Computed values

compound; symmetry; system; functional; remark; result
CoPdNi2Ge4; Pm; -3.6% biaxial strain in the (001) plane, other dimensions held; PBE; -; density of states within about 0.2 eV of the Fermi level 0.304 states/eV per atom
CsTaS3; P63mc; -; PBE; doubtful: it includes the strain energy of another functional's geometry; energy of formation -1.36 eV per atom
B2 GdAu; -; at 4 GPa; LDA; -; net moment 3.52 μB per atom
GaAlAs2; Cm; +1.6% uniaxial strain along [100]; PBEsol; -; "lattice constant a 13.55 Å; lattice constant b 4.017 Å; lattice constant c 6.936 Å; density 4.410 g/cm³; mean distance to the nearest neighbour 2.464 Å; shortest distance from Al to its first shell of neighbours 2.461 Å"
rhombohedral NaAgClBr; R3m, rhombohedral; under biaxial strain of -0.75% in the (0001) plane; RPBE; -; "energy relative to the unstrained cell 0.280 meV/atom; mean in-plane stress, positive in tension -0.230 GPa"
orthorhombic La₂FeO₄; Fmmm, orthorhombic; -; PBEsol; not the ground state; calculated band gap 0.00 eV
trigonal HgCd₂S₂Se; P3m1, trigonal; -; Stillinger-Weber (force field); -; elastic constant C44 29.16 GPa
NaLa2FeO6; R-3; -; vdW-DF-cx; doubtful: it includes the strain energy of another functional's geometry; energy of formation -2.67 eV per atom